Simulation summary

CePtSi in I4₁md by HSE06 → density of states within about 0.2 eV of the Fermi level 0.789 states/eV per atom
A15 Mo₃Pt in Pm-3n by HSE06 → density of states within about 0.2 eV of the Fermi level 0.574 states/eV per atom
NbRhCo₄ in F-43m, noncollinear tetrahedral spin configuration by PBEsol → density of states within about 0.2 eV of the Fermi level 2.278 states/eV per atom, largest spin moment on one atom 0.031 μB
ordered Sr₀.₅Ca₀.₅MgZnGe₂ in C222, +1% [001] uniaxial strain by PBEsol (remark: doubtful) → density of states within about 0.2 eV of the Fermi level 0.340 states/eV per atom
HgGeTe in Pmn21, on the lattice of HgGeSe by PBEsol (remark: doubtful) → density of states within about 0.2 eV of the Fermi level 0.410 states/eV per atom
MoFeGa in I4mm by rSCAN (remark: doubtful) → density of states within about 0.2 eV of the Fermi level 0.690 states/eV per atom, mean Fermi velocity 3.170 10⁵ m/s
tungsten digermanide in I4/mmm, (001) biaxial strain, ε = +3.6% by PBEsol → density of states within about 0.2 eV of the Fermi level 0.255 states/eV per atom, mean Fermi velocity 4.016 10⁵ m/s, energy relative to the unstrained cell 47.12 meV/atom, mean in-plane stress, positive in tension 13.23 GPa
ordered BaCuP₀.₅As₀.₅ in P-6m2, (10-10) biaxial strain, ε = -1.5% by SCAN+rVV10 → density of states within about 0.2 eV of the Fermi level 0.089 states/eV per atom